DFT results

[LAK on r2SCAN geometries] amorphous In-Zn-O with In:Zn = 1:2, In atom (bonded to 6 O; 3.57 Å from the defect) at an O vacancy holding two H (charge +2; as one H on metal and a hydroxyl; the missing O was bonded to 2 In and 2 Zn; nearest metals Zn at 1.9 Å, In at 2.4 Å, Zn at 2.7 Å, In at 2.7 Å and Zn at 3.1 Å) (remark: such values missed their lab check, which had only other elements; a learned potential made the glass; the sign means little, as η is near 1): C_Q (e²qQ/h) of ¹¹⁵In = 161 MHz
[transition-state theory on r2SCAN+rVV10] glassy GeSe2, reaction Ge-Se + NH3 → Ge-NH2 + H-Se of one molecule with one Ge-Se bond, for one representative 2.38 Å Ge–Se bond, attacked Ge coordinated by 4 Se, leaving Se by 2 Ge, Ge–Se–Ge angle 80° (remark: not checked against measurements; a learned potential made the glass; may be several orders of magnitude too high; a higher saddle may lie on the way; no tunnelling or back reaction): log10(k/s⁻¹) at 25 °C, with the molecule already next to the bond = -12.6, lg r at 25 °C (reaction frequency r per bond in s⁻¹, gas uptake equilibrated at 1 bar) = -12.6